Relaxed structures from a DFT study of these cases:
- an N vacancy with added 2 H near the interface of Si3N4 on the polar faces of Al0.25Ga0.75N
- an N vacancy near the interface of Si3N4 on the polar faces of Al0.25Ga0.75N

They can include metastable forms and reference structures, such as a clean host or a free molecule. Learned potentials proposed many of the starting structures, and made any amorphous part.

A periodic cell (Al20Ga55H23N145Si50, charge -2, net moment 1 μB), relaxed in r2SCAN:
293
Lattice="11.4786 0 0 -0.4415 11.4701 0 -0.3003 -0.2072 23.7841" pbc="T T T"
H 7.32 10.364 0.05
N 0.017 6.619 0.542
N 9.149 4.394 0.69
N 10.072 1.22 0.758
N 6.94 1.982 0.817
N 3.795 2.709 0.821
N 0.731 3.495 0.833
N 6.06 5.022 0.769
N 4.271 11.072 0.772
N 8.27 7.364 0.921
N 5.204 8.036 0.912
N 2.076 8.897 0.861
N 10.506 9.691 0.87
N 1.588 0.416 0.994
N 3.065 5.799 0.956
N 7.434 10.416 1.05
Ga 8.699 2.468 1.307
Ga 10.107 7.854 1.337
Ga 6.502 0.275 1.44
Ga 3.317 0.891 1.438
Al 0.325 1.663 1.397
Ga 5.643 3.184 1.406
Ga 10.927 4.844 1.399
Ga 7.815 5.56 1.444
Ga 1.752 7.04 1.39
Al 0.785 10.188 1.445
Al 9.201 10.984 1.426
Ga 2.536 4.083 1.45
Al 4.73 6.261 1.451
Ga 6.951 8.625 1.547
Ga 3.861 9.328 1.496
N 0.328 1.75 3.321
N 8.731 2.518 3.323
N 10.933 4.836 3.32
N 10.066 7.826 3.303
N 9.187 10.902 3.328
N 6.489 0.194 3.39
N 3.456 0.946 3.389
N 5.615 3.316 3.365
N 2.539 4.048 3.404
N 7.789 5.54 3.371
N 4.786 6.321 3.372
N 1.693 7.101 3.388
N 3.856 9.311 3.422
N 0.813 10.061 3.357
N 6.908 8.599 3.457
Ga 1.647 0.436 3.936
Al 3.004 5.818 3.929
Ga 10.056 1.235 3.966
Ga 6.95 2.008 3.953
Ga 3.861 2.746 3.994
Ga 0.771 3.511 3.985
Ga 9.166 4.282 3.973
Al 6.051 5.049 3.975
Ga -0.08 6.599 4.019
Ga 8.296 7.333 3.989
Al 5.178 8.068 4.017
Al 2.098 8.846 4.01
Ga 10.508 9.615 3.99
Ga 7.41 10.417 4.005
Ga 4.306 11.135 4.041
N 1.659 0.439 5.911
N 10.068 1.209 5.921
N 6.947 1.945 5.918
N 3.856 2.738 5.934
N 0.744 3.538 5.939
N 9.228 4.293 5.917
N 6.067 5.031 5.854
N 2.959 5.834 5.853
N 8.292 7.345 5.922
N 5.152 8.119 5.892
N 2.13 8.841 5.908
N 10.497 9.605 5.946
N 7.385 10.441 5.947
N -0.081 6.56 5.978
N 4.333 11.117 5.989
Al 6.511 0.201 6.544
Ga 8.729 2.486 6.517
Ga 5.633 3.248 6.538
Ga 2.538 4.043 6.537
Al 10.953 4.796 6.546
Ga 7.837 5.544 6.509
Ga 4.74 6.31 6.519
Al 1.682 7.088 6.506
Ga 6.941 8.624 6.529
Al 3.859 9.355 6.531
Ga 3.419 0.95 6.573
Ga 0.355 1.726 6.573
Ga 10.03 7.841 6.644
Ga 0.796 10.124 6.581
Ga 9.18 10.898 6.57
N 6.504 0.212 8.437
N 10.979 4.783 8.433
N 7.785 5.489 8.415
N 1.699 7.092 8.388
N 6.89 8.63 8.447
N 3.886 9.328 8.415
N 3.395 0.989 8.531
N 0.4 1.689 8.542
N 8.737 2.472 8.452
N 5.595 3.26 8.487
N 2.592 3.999 8.493
N 4.803 6.306 8.471
N 0.814 10.172 8.549
N 9.193 10.893 8.517
N 9.979 7.857 8.618
Ga 9.182 4.285 9.022
Al 6.075 5.003 9.047
Al 5.183 8.088 9.033
Ga 10.069 1.216 9.12
Ga 6.959 1.988 9.093
Al 3.875 2.743 9.11
Ga 0.824 3.508 9.147
Ga 3.002 5.811 9.1
Ga -0.066 6.598 9.071
Ga 2.133 8.847 9.134
Ga 7.397 10.401 9.091
Ga 4.287 11.127 9.074
Al 1.698 0.442 9.185
Ga 10.524 9.662 9.244
Ga 8.114 7.275 9.275
N 9.224 4.249 10.929
N 6.119 4.958 10.929
N 5.176 8.097 10.909
N 3.902 2.759 11.005
N 3.02 5.827 11.041
N 0.137 6.623 10.966
N 7.397 10.459 11.035
N 4.256 11.061 11.014
N 1.713 0.482 11.107
N 10.074 1.277 11.059
N 7.032 1.983 11.059
N 0.829 3.492 11.141
H 9.263 6.698 11.093
N 2.208 8.814 11.096
H 8.701 8.44 11.166
N 10.66 9.819 11.252
Ga 7.901 5.685 11.432
Ga 7.039 8.54 11.444
Ga 10.975 4.886 11.501
Ga 4.835 6.27 11.536
Ga 6.46 0.178 11.587
Al 8.788 2.559 11.563
Ga 5.672 3.227 11.625
Al 3.946 9.283 11.617
Ga 3.488 0.985 11.719
Al 0.351 1.708 11.656
Al 1.762 7.063 11.698
Ga 10.252 7.933 11.66
Ga 9.13 10.996 11.74
Ga 2.616 4.058 11.777
Ga 1.002 10.149 11.877
H 0.226 1.526 13.236
H 3.764 1.145 13.299
N 6.1 0.012 13.422
N 8.938 2.954 13.364
N 10.823 5.21 13.434
N 8.124 5.813 13.399
N 5.046 6.117 13.44
N 7.03 8.289 13.384
N 1.457 7.142 13.57
N 10.08 7.854 13.552
N 4.106 8.698 13.559
N 5.598 3.146 13.722
N 2.983 4.287 13.653
N 9.03 0.002 13.788
H 0.01 4.533 13.835
N 1.653 9.835 13.808
H 6.576 3.391 13.916
Si 9.162 4.587 13.873
Si 8.452 7.439 13.961
Si 5.545 7.626 14.009
H 4.311 9.633 13.951
Si -0.156 6.836 14.128
Si 4.589 4.668 14.194
H 0.479 2.671 14.27
Si 2.438 8.344 14.318
H 9.337 10.976 14.326
Si 5.619 1.351 14.438
Si 8.851 1.728 14.536
Si 6.972 11.189 14.471
N 0.587 3.398 14.993
N 7.278 1.391 15.134
Si 2.208 3.908 15.115
Si 0.949 10.604 15.084
N 1.57 0.809 15.336
N 10.717 10.643 15.466
N 9.218 4.343 15.553
N 10.125 1.848 15.713
N 3.41 2.749 15.699
N 5.724 7.667 15.73
N 8.491 7.853 15.692
N 4.685 0.47 15.77
N 6.619 10.182 15.78
N 4.749 4.849 15.926
N -0.342 6.779 15.875
Si 10.631 3.473 15.989
N 2.843 8.039 16.01
Si -0.071 0.811 16.063
Si 3.053 1.187 16.125
H 9.07 5.14 16.158
N 1.986 5.25 16.256
Si 7.07 8.591 16.284
Si 9.835 7.581 16.73
Si 4.413 7.936 16.738
N 1.315 10.024 16.73
Si 4.589 3.357 16.819
Si 5.297 10.87 16.773
H 6.465 2.062 16.912
Si 3.489 5.405 17.043
Si 0.529 5.744 17.008
Si -0.348 10.203 17.099
N 11.081 4.219 17.438
Si 2.535 9.163 17.442
N 4.272 9.581 17.376
N 5.745 2.38 17.568
H 6.832 6.05 17.675
N -0.127 0.326 17.768
N 2.611 1.371 17.764
N 10.332 8.919 17.762
N 9.417 6.441 17.932
N 4.104 6.707 17.946
N 6.869 0.125 18.026
N 3.558 4.018 18.042
N 7.1 8.771 18
H 2.047 0.641 18.173
H 8.746 2.168 18.299
N 0.627 6.739 18.447
Si 7.945 6 18.636
Si 7.396 10.367 18.73
N 9.612 2.216 18.829
Si 2.73 2.748 18.767
Si 10.06 3.888 18.868
Si 5.934 1.29 19.009
Si 10.376 0.725 19.162
N 8.366 4.442 19.193
Si 10.583 6.507 19.223
N 2.131 8.844 19.18
N 9.008 10.686 19.295
Si 10.134 9.309 19.47
Si 6.528 8.133 19.569
Si 4.301 6.284 19.674
N 5.019 -0.073 19.814
N 1.378 3.065 19.788
Si 1.623 7.269 19.796
N 3.884 2.28 19.93
N 10.943 4.959 19.912
N 5.444 4.905 20.024
N 2.593 5.874 20.131
N 7.516 6.862 20.089
N 4.921 7.93 20.124
N 6.435 2.481 20.235
N 9.915 7.78 20.158
N 6.681 9.754 20.179
N 2.186 0.321 20.321
Si 7.131 4.054 20.299
N -0.009 9.904 20.43
Si 1.736 10.07 20.416
Si 1.145 4.653 20.468
Si 3.807 0.732 20.639
Si 4.922 3.366 20.612
Si 4.811 9.738 20.661
N 11.029 1.008 20.761
Si 1.146 1.607 20.82
H -0.359 10.771 20.867
Si 8.714 7.357 21.32
N 0.71 7.353 21.416
H 0.165 8.215 21.38
N 3.153 9.874 21.521
Si 7.292 10.079 21.794
N 7.343 4.323 22.041
N 8.447 0.219 22.052
N 0.771 4.797 22.181
N 9.552 6 22.203
N 8.209 8.708 22.19
H 7.662 0.835 22.287
N 4.083 0.939 22.321
N 1.669 2.276 22.345
N 4.499 3.639 22.258
N 5.545 10.143 22.267
Si 9.981 1.124 22.402
N 10.107 2.987 22.394
H 5.459 6.133 22.397
Si -0.164 6.213 22.502
Si 8.96 4.357 22.696
Si 5.755 4.742 22.799
Si 4.055 10.823 22.807
Si 3.401 2.401 22.881
Si 0.345 3.293 22.883
H 1.838 8.675 23.622
H 10.14 9.507 23.63
H 7.92 7.325 23.693
H 4.939 7.89 23.676

A periodic cell (Al20Ga55H23N145Si50, charge +3), relaxed in r2SCAN:
293
Lattice="11.4786 0 0 -0.4415 11.4701 0 -0.3003 -0.2072 23.7841" pbc="T T T"
H 7.287 10.301 0.033
N 10.196 1.2 0.481
N 0.041 6.632 0.547
N 9.174 4.408 0.689
N 6.991 1.979 0.797
N 3.833 2.715 0.841
N 0.749 3.523 0.846
N 6.09 5.025 0.776
N 2.128 8.898 0.85
N 10.564 9.679 0.831
N 4.303 11.081 0.786
N 8.305 7.368 0.934
N 5.247 8.042 0.924
N 1.637 0.416 0.96
N 3.101 5.805 0.97
N 7.471 10.418 1.019
Ga 8.744 2.496 1.24
Ga 10.141 7.857 1.334
Al 9.252 10.967 1.317
Ga 6.538 0.274 1.422
Ga 3.361 0.894 1.44
Al 0.405 1.679 1.354
Ga 5.688 3.187 1.399
Ga 10.952 4.873 1.403
Ga 1.79 7.05 1.375
Al 0.841 10.186 1.415
Ga 2.577 4.093 1.458
Ga 7.835 5.569 1.451
Al 4.767 6.269 1.455
Ga 3.904 9.33 1.499
Ga 6.989 8.629 1.553
N 9.232 10.933 3.245
N 0.36 1.753 3.278
N 8.794 2.512 3.261
N 10.968 4.845 3.324
N 10.104 7.84 3.307
N 0.862 10.073 3.335
N 6.532 0.2 3.38
N 3.495 0.95 3.392
N 5.665 3.317 3.366
N 2.578 4.05 3.412
N 7.83 5.544 3.385
N 4.83 6.326 3.386
N 1.735 7.111 3.384
N 3.901 9.317 3.432
N 6.954 8.609 3.471
Ga 1.688 0.444 3.907
Ga 10.102 1.24 3.936
Ga 7.002 2.009 3.918
Ga 9.208 4.28 3.945
Al 3.043 5.824 3.909
Ga 10.551 9.646 3.928
Ga 3.905 2.749 3.98
Ga 0.809 3.514 3.959
Al 6.09 5.05 3.97
Ga -0.029 6.608 3.989
Ga 8.337 7.339 3.973
Al 5.218 8.075 4.013
Al 2.14 8.854 3.993
Ga 7.461 10.433 3.962
Ga 4.348 11.141 4.029
N 1.7 0.456 5.898
N 10.106 1.223 5.902
N 6.997 1.949 5.908
N 3.901 2.743 5.936
N 0.782 3.538 5.928
N 9.26 4.294 5.917
N 6.114 5.033 5.872
N 3.001 5.838 5.851
N 8.341 7.354 5.942
N 5.198 8.124 5.91
N 2.17 8.85 5.907
N 10.543 9.643 5.902
N 7.431 10.447 5.936
N -0.029 6.559 5.964
N 4.376 11.125 5.995
Al 6.553 0.207 6.519
Ga 0.395 1.732 6.546
Ga 8.768 2.488 6.497
Ga 5.674 3.241 6.515
Ga 2.577 4.044 6.506
Al 10.995 4.795 6.51
Ga 7.879 5.542 6.466
Ga 4.772 6.308 6.494
Al 1.731 7.093 6.479
Ga 10.122 7.87 6.52
Ga 6.978 8.643 6.476
Al 3.895 9.366 6.514
Ga 0.843 10.145 6.536
Ga 9.22 10.916 6.528
Ga 3.46 0.958 6.551
N 6.552 0.2 8.442
N 11.011 4.788 8.422
N 1.736 7.095 8.385
N 3.929 9.324 8.419
N 3.437 0.991 8.536
N 0.431 1.692 8.539
N 8.768 2.495 8.46
N 5.642 3.264 8.491
N 2.624 3.999 8.486
N 7.835 5.543 8.455
N 4.83 6.299 8.469
N 10.094 7.903 8.535
N 6.95 8.615 8.483
N 0.856 10.188 8.534
N 9.223 10.915 8.498
Ga 8.307 7.343 8.908
Ga 9.23 4.29 8.987
Al 6.094 5.008 9.013
Ga -0.016 6.591 8.998
Al 5.202 8.068 8.995
Ga 4.323 11.129 9.05
Ga 10.104 1.235 9.098
Ga 6.99 1.983 9.076
Al 3.909 2.747 9.088
Ga 0.862 3.504 9.114
Ga 3.026 5.801 9.07
Ga 2.161 8.857 9.101
Ga 7.45 10.418 9.065
Al 1.735 0.453 9.164
Ga 10.573 9.715 9.169
N 9.207 4.363 10.936
N 6.155 4.988 10.922
N 0.012 6.645 10.941
N 5.228 8.046 10.901
N 3.925 2.765 11.006
N 2.985 5.83 11.039
N 4.293 11.033 11.011
N 1.725 0.469 11.12
N 10.075 1.306 11.055
N 7.06 1.944 11.061
N 0.829 3.498 11.132
N 2.203 8.803 11.084
N 7.477 10.317 11.056
N 10.587 9.797 11.214
Ga 7.056 8.443 11.339
Ga 7.887 5.709 11.354
Ga 10.997 4.862 11.503
Ga 4.797 6.234 11.529
Ga 6.5 0.118 11.597
Al 8.784 2.589 11.552
Ga 5.699 3.202 11.624
Ga 10.344 7.986 11.638
Al 3.955 9.256 11.587
Ga 3.528 0.972 11.675
Al 0.363 1.713 11.66
Al 1.72 7.068 11.676
Ga 2.614 4.046 11.782
Ga 9.136 11.051 11.777
Ga 1.017 10.151 11.889
H 0.213 1.516 13.233
H 3.93 1.166 13.315
N 6.122 -0.051 13.427
N 8.914 2.978 13.358
N 10.762 5.228 13.426
N 5.136 6.042 13.445
N 6.974 8.238 13.381
N 8.056 5.829 13.456
N 1.388 7.161 13.54
N 10 7.802 13.463
N 4.051 8.662 13.546
H 6.937 9.225 13.633
N 5.564 3.137 13.693
N 2.945 4.31 13.652
H 7.072 5.617 13.691
N 9.014 0.03 13.821
N 1.575 9.845 13.821
H -0.068 4.532 13.875
Si 9.179 4.556 13.912
H 6.534 3.316 13.968
H 4.269 9.591 13.953
Si -0.185 6.824 14.142
Si 8.462 7.488 14.054
Si 5.388 7.571 14.08
Si 4.546 4.605 14.22
H 0.425 2.668 14.283
Si 2.359 8.357 14.339
Si 5.467 1.298 14.373
H 9.327 11.033 14.386
Si 8.81 1.771 14.57
Si 6.955 11.294 14.551
N 0.521 3.437 14.961
N 7.211 1.456 15.12
Si 2.156 3.915 15.119
Si 0.88 10.626 15.114
N 1.495 0.83 15.363
N 10.652 10.656 15.529
N 9.183 4.361 15.574
N 4.615 0.437 15.749
N 3.358 2.741 15.681
N 5.686 7.676 15.747
N 8.465 7.909 15.708
N 10.077 1.867 15.753
N 6.586 10.183 15.766
N 4.71 4.832 15.935
N -0.397 6.805 15.864
Si 10.603 3.479 16.027
N 2.801 8.051 16
Si -0.13 0.82 16.142
Si 2.992 1.186 16.145
H 9.029 5.136 16.209
N 1.941 5.268 16.238
Si 7.023 8.616 16.34
N 1.275 10.033 16.741
Si 4.526 3.337 16.839
Si 9.813 7.608 16.781
Si 4.355 7.932 16.769
Si 5.24 10.873 16.789
H 6.406 2.059 16.916
Si 0.496 5.755 17.023
Si 3.437 5.393 17.058
Si -0.376 10.218 17.162
N 4.233 9.574 17.383
N 11.056 4.226 17.459
Si 2.49 9.178 17.472
N 5.672 2.348 17.568
H 6.805 6.054 17.691
N 2.57 1.365 17.784
N 10.291 8.934 17.799
N -0.165 0.334 17.854
N 9.383 6.442 17.933
N 4.057 6.699 17.947
N 6.83 0.117 18.02
N 3.476 4.001 18.039
N 7.075 8.772 18.023
H 2.034 0.622 18.207
N 0.593 6.762 18.436
H 8.691 2.157 18.604
Si 7.914 5.997 18.659
Si 2.662 2.735 18.803
Si 7.357 10.374 18.754
Si 10.048 3.891 18.92
Si 5.887 1.282 19.017
N 9.636 2.215 18.972
N 8.348 4.435 19.196
Si 10.558 6.517 19.234
N 2.093 8.857 19.19
Si 10.349 0.696 19.291
N 8.967 10.682 19.358
Si 10.096 9.307 19.517
Si 6.491 8.128 19.602
Si 4.269 6.277 19.69
N 4.965 -0.069 19.808
N 1.294 3.033 19.828
Si 1.595 7.274 19.805
N 10.928 4.983 19.928
N 3.825 2.295 19.961
N 5.416 4.904 20.013
N 2.555 5.864 20.119
N 7.491 6.864 20.109
N 4.879 7.927 20.126
N 6.401 2.48 20.224
N 9.884 7.775 20.169
N 6.631 9.76 20.183
Si 7.107 4.048 20.303
N 2.132 0.327 20.36
Si 1.707 10.073 20.447
Si 1.121 4.657 20.48
N -0.04 9.897 20.457
Si 4.892 3.371 20.617
Si 3.766 0.74 20.658
Si 4.767 9.741 20.671
Si 1.118 1.6 20.918
N 10.978 0.939 21
H -0.398 10.713 20.975
Si 8.689 7.376 21.338
N 0.694 7.372 21.411
H 0.155 8.237 21.376
N 3.125 9.883 21.535
Si 7.25 10.102 21.788
N 8.357 0.289 22.018
N 7.343 4.325 22.039
N 0.77 4.833 22.189
N 9.544 6.033 22.221
N 8.199 8.752 22.182
H 7.552 0.84 22.341
N 4.065 0.945 22.334
N 4.502 3.649 22.27
N 5.519 10.149 22.269
Si 9.798 1.26 22.384
N 1.662 2.298 22.401
N 10.103 3.039 22.384
H 5.464 6.143 22.401
Si -0.167 6.245 22.51
Si 8.954 4.406 22.696
Si 5.759 4.753 22.805
Si 4.041 10.832 22.821
Si 3.418 2.415 22.905
Si 0.365 3.353 22.905
H 1.904 8.673 23.612
H 10.213 9.45 23.59
H 7.944 7.317 23.707
H 4.98 7.894 23.687

A periodic cell (Al20Ga55H23N145Si50, charge +3), relaxed in r2SCAN:
293
Lattice="11.4786 0 0 -0.4415 11.4701 0 -0.3003 -0.2072 23.7841" pbc="T T T"
H 7.287 10.305 0.033
N 10.198 1.198 0.48
N 0.043 6.631 0.547
N 9.176 4.407 0.689
N 6.993 1.979 0.798
N 3.834 2.714 0.842
N 0.75 3.522 0.845
N 6.091 5.026 0.776
N 2.131 8.897 0.85
N 10.566 9.679 0.83
N 4.306 11.08 0.787
N 8.308 7.368 0.934
N 5.25 8.042 0.924
N 1.64 0.416 0.959
N 3.104 5.805 0.968
N 7.473 10.419 1.019
Ga 8.746 2.496 1.24
Ga 10.143 7.856 1.335
Al 9.254 10.966 1.316
Ga 6.54 0.274 1.423
Ga 3.364 0.894 1.44
Al 0.407 1.678 1.354
Ga 5.689 3.188 1.399
Ga 10.954 4.872 1.403
Ga 1.793 7.05 1.375
Al 0.844 10.186 1.415
Ga 2.58 4.094 1.458
Ga 7.837 5.569 1.45
Al 4.769 6.27 1.455
Ga 3.907 9.329 1.5
Ga 6.991 8.63 1.553
N 9.235 10.934 3.244
N 0.363 1.754 3.276
N 8.797 2.513 3.261
N 10.972 4.845 3.323
N 10.108 7.841 3.307
N 0.866 10.074 3.335
N 6.535 0.202 3.381
N 3.498 0.953 3.392
N 5.668 3.32 3.366
N 2.582 4.052 3.412
N 7.833 5.546 3.385
N 4.834 6.328 3.386
N 1.74 7.112 3.384
N 3.905 9.318 3.433
N 6.958 8.61 3.471
Ga 1.691 0.445 3.905
Ga 10.105 1.241 3.934
Ga 7.004 2.011 3.918
Ga 9.211 4.282 3.944
Al 3.049 5.826 3.911
Ga 10.555 9.647 3.926
Ga 3.909 2.751 3.981
Ga 0.813 3.515 3.957
Al 6.094 5.053 3.973
Ga -0.024 6.609 3.987
Ga 8.341 7.34 3.974
Al 5.223 8.077 4.014
Al 2.144 8.855 3.994
Ga 7.463 10.434 3.963
Ga 4.35 11.142 4.029
N 1.704 0.458 5.896
N 10.109 1.225 5.899
N 6.998 1.954 5.907
N 3.906 2.748 5.936
N 0.789 3.54 5.925
N 9.264 4.297 5.916
N 6.12 5.04 5.875
N 3.009 5.841 5.854
N 8.347 7.357 5.942
N 5.205 8.128 5.912
N 2.175 8.851 5.908
N 10.546 9.646 5.9
N 7.432 10.45 5.937
N -0.022 6.559 5.963
N 4.377 11.128 5.995
Al 6.553 0.212 6.518
Ga 3.462 0.963 6.549
Ga 0.399 1.735 6.542
Ga 8.77 2.489 6.493
Ga 5.678 3.249 6.518
Ga 2.583 4.048 6.507
Al 11.001 4.794 6.506
Ga 7.886 5.547 6.47
Ga 4.78 6.316 6.502
Al 1.738 7.094 6.479
Ga 10.129 7.872 6.515
Ga 6.984 8.645 6.483
Al 3.901 9.369 6.516
Ga 0.847 10.148 6.534
Ga 9.223 10.918 6.526
N 6.549 0.209 8.438
N 11.018 4.783 8.417
N 1.744 7.094 8.386
N 3.935 9.326 8.421
N 3.435 1.001 8.532
N 0.433 1.695 8.533
N 8.769 2.495 8.454
N 5.647 3.28 8.495
N 2.631 4.007 8.487
N 7.85 5.55 8.461
N 4.841 6.312 8.48
N 10.112 7.905 8.529
N 6.965 8.616 8.489
N 0.857 10.19 8.532
N 9.224 10.917 8.497
Ga 8.323 7.352 8.918
Ga 9.239 4.285 8.983
Al 6.106 5.023 9.023
Ga -0.005 6.582 8.991
Al 5.22 8.082 9.012
Ga 4.318 11.136 9.047
Ga 10.107 1.239 9.091
Ga 6.99 1.993 9.072
Al 3.914 2.754 9.091
Ga 0.872 3.502 9.111
Ga 3.039 5.808 9.078
Ga 2.165 8.858 9.096
Ga 7.444 10.423 9.059
Al 1.736 0.455 9.16
Ga 10.575 9.72 9.165
N 9.226 4.337 10.932
N 6.186 5.025 10.933
N -0.006 6.631 10.942
N 5.224 8.076 10.918
N 10.079 1.307 11.048
N 3.93 2.776 11.005
N 2.991 5.846 11.045
N 7.456 10.391 11.039
N 4.272 11.046 11
N 1.703 0.453 11.107
N 7.055 1.971 11.057
N 0.844 3.491 11.134
N 2.186 8.802 11.079
N 10.542 9.743 11.23
Ga 7.945 5.718 11.344
Ga 11.008 4.842 11.491
Ga 10.128 7.886 11.465
Ga 6.464 0.169 11.587
Al 8.786 2.584 11.551
Ga 5.699 3.227 11.629
Ga 4.809 6.256 11.553
Ga 6.928 8.644 11.555
Al 3.926 9.276 11.596
Ga 3.502 0.977 11.697
Al 0.365 1.706 11.656
Al 1.698 7.073 11.668
Ga 2.627 4.056 11.783
Ga 9.13 11.06 11.759
Ga 0.979 10.127 11.868
H 0.21 1.509 13.229
H 3.816 1.149 13.297
N 6.081 -0.036 13.41
N 8.916 2.961 13.362
N 10.748 5.243 13.423
N 6.97 8.268 13.416
N 8.094 5.827 13.45
N 5.142 6.064 13.461
N 1.399 7.147 13.545
N 9.998 7.844 13.477
N 4.048 8.675 13.548
H 7.087 5.645 13.634
N 5.564 3.139 13.709
N 2.95 4.322 13.655
N 9.009 0.005 13.795
H 10.219 8.803 13.774
N 1.547 9.815 13.815
H -0.076 4.542 13.883
Si 9.174 4.537 13.922
H 4.266 9.608 13.944
H 6.536 3.328 13.972
Si 8.352 7.504 14.06
Si 5.452 7.624 14.061
Si 4.55 4.632 14.226
Si -0.137 6.77 14.162
H 0.423 2.671 14.265
Si 2.38 8.351 14.339
Si 5.525 1.308 14.412
H 9.315 11.018 14.37
Si 6.937 11.206 14.492
Si 8.807 1.731 14.558
N 0.513 3.447 14.937
N 7.222 1.402 15.103
Si 2.156 3.913 15.113
Si 0.9 10.617 15.117
N 1.494 0.821 15.363
N 10.662 10.622 15.513
N 9.183 4.344 15.581
N 10.081 1.845 15.736
N 3.347 2.743 15.687
N 8.475 7.918 15.71
N 4.622 0.45 15.756
N 5.695 7.667 15.753
N 6.575 10.189 15.783
N 4.706 4.833 15.943
N -0.397 6.795 15.865
Si 10.603 3.46 16.023
N 2.805 8.045 16.002
Si -0.132 0.798 16.131
Si 2.994 1.186 16.144
H 9.037 5.123 16.214
N 1.937 5.264 16.237
Si 7.016 8.624 16.332
N 1.285 10.027 16.743
Si 4.519 3.338 16.841
Si 9.807 7.596 16.788
Si 4.365 7.927 16.764
Si 5.249 10.878 16.794
H 6.411 2.068 16.93
Si 0.497 5.738 17.033
Si 3.433 5.394 17.061
Si -0.367 10.199 17.16
N 4.237 9.574 17.381
N 11.058 4.209 17.455
Si 2.502 9.172 17.475
N 5.671 2.355 17.574
H 6.805 6.045 17.689
N -0.171 0.316 17.841
N 2.568 1.361 17.783
N 10.297 8.921 17.799
N 9.384 6.427 17.934
N 6.833 0.124 18.031
N 3.469 4.001 18.042
N 4.051 6.701 17.95
N 7.079 8.771 18.021
H 2.05 0.61 18.214
N 0.592 6.752 18.438
H 8.692 2.143 18.598
Si 7.911 5.987 18.66
Si 2.661 2.731 18.803
Si 7.357 10.372 18.754
Si 10.047 3.88 18.92
Si 5.885 1.281 19.023
N 9.638 2.204 18.963
N 8.348 4.426 19.198
Si 10.557 6.507 19.238
N 2.092 8.851 19.191
Si 10.351 0.685 19.285
N 8.969 10.674 19.358
Si 10.097 9.299 19.517
Si 6.492 8.126 19.597
Si 4.269 6.275 19.69
N 4.964 -0.073 19.811
N 1.293 3.027 19.83
Si 1.596 7.269 19.806
N 10.928 4.972 19.926
N 3.826 2.29 19.96
N 5.416 4.901 20.013
N 2.555 5.859 20.121
N 7.491 6.859 20.107
N 4.881 7.924 20.127
N 6.399 2.476 20.231
N 9.884 7.767 20.168
N 6.631 9.756 20.184
Si 7.106 4.043 20.307
N 2.131 0.322 20.36
Si 1.708 10.067 20.448
Si 1.123 4.651 20.481
N -0.039 9.892 20.456
Si 4.889 3.369 20.618
Si 3.765 0.736 20.659
Si 4.769 9.736 20.672
Si 1.118 1.595 20.919
N 10.978 0.934 20.996
H -0.398 10.707 20.973
Si 8.688 7.37 21.338
N 0.694 7.367 21.41
H 0.154 8.232 21.375
N 3.125 9.878 21.537
Si 7.251 10.097 21.788
N 8.358 0.285 22.017
N 7.343 4.323 22.041
N 0.77 4.83 22.189
N 9.545 6.029 22.22
N 8.2 8.747 22.181
H 7.553 0.835 22.339
N 4.064 0.942 22.334
N 4.499 3.648 22.27
N 5.519 10.145 22.27
Si 9.798 1.256 22.383
N 1.661 2.294 22.402
N 10.103 3.035 22.382
H 5.462 6.141 22.4
Si -0.166 6.242 22.511
Si 8.954 4.403 22.697
Si 5.758 4.752 22.805
Si 4.042 10.829 22.822
Si 3.418 2.412 22.906
Si 0.365 3.349 22.905
H 1.908 8.673 23.612
H 10.217 9.449 23.59
H 7.946 7.318 23.707
H 4.983 7.895 23.687
